DFT results

NbVI6 [P-31m] by HSE06+D3(BJ) → calculated width of the largest electronic gap close to E_F 0.860 eV, calculated HOMO-LUMO gap 0.860 eV, maximum site-projected spin moment 2.660 Bohr magnetons
CaHfV2O8 [I-4m2], neutral Va(O) defect (site 1 of 2), 36-atom cell by r2SCAN → total spin moment per cell 2 Bohr magnetons, maximum site-projected spin moment 1.601 Bohr magnetons
ZnO [Pnma], (100) surface, 8.5 Å film by MACE-MPA-0 (machine-learned potential) → surface energy σ 0.60 J m⁻²
MgZrPtAg [F-43m] by PBEsol → bulk elastic modulus 134 GPa
HfZr2Ti4N7 [R3m], B(N) defect (site 7 of 7), 14.3% B by HSEsol → density of states N(E) averaged over approximately E_F ± 0.4 eV 0.283 states/eV per atom
Nb5WC3 [P3m1], neutral Nb(W) defect, 36-atom cell by r2SCAN → density of states N(E) averaged over approximately E_F ± 0.4 eV 0.394 states/eV per atom
HgHI [P1], sheet, 2 layers by HSE06+D3 (remark: doubtful) → VBM depth below vacuum 6.60 eV
ordered Ba0.5Sr0.25Ca0.25S [P2/m] by r2SCAN → formation energy -2.43 eV/atom